{"formula": "yttrium platinum silicide Y4Pt3Si", "sg": "Pmc2_1, #26", "xc": "DFT-r2SCAN", "average volume per atom [Å³ per atom]": 22.3}
{"formula": "Ta2NiTe5", "sg": "Cmcm", "xc": "r2SCAN+rVV10", "average volume per atom [Å³ per atom]": 26.9}
{"formula": "CrBe2", "sg": "P63/mmc", "xc": "DFT-r2SCAN", "average volume per atom [Å³ per atom]": 9.5}
{"formula": "magnesium hafnium nitride MgHfN2", "sg": "R-3m, #166", "xc": "DFT-HSE06", "average volume per atom [Å³ per atom]": 11.2}
{"formula": "IrTeI", "sg": "P2_1/m, #11", "xc": "r2SCAN+rVV10", "average volume per atom [Å³ per atom]": 28.5}
{"formula": "calcium aluminum silicon nitride", "sg": "Cc, #9", "xc": "DFT-r2SCAN", "average volume per atom [Å³ per atom]": 11.5}
{"formula": "silicon mononitride", "sg": "Pbca, #61", "xc": "DFT-HSE06", "average volume per atom [Å³ per atom]": 11.8}
{"formula": "samarium thorium tin carbide SmTh2SnC", "sg": "P4/mmm, #123", "xc": "DFT-r2SCAN", "average volume per atom [Å³ per atom]": 25.9}